Ga2NP (space group Cm), (010) surface, 5.3 Å film by HSE06 => computed smallest direct gap 1.783 eV
SnCa₂S₄ (space group Pbam) by PBEsol => computed smallest direct gap 0.746 eV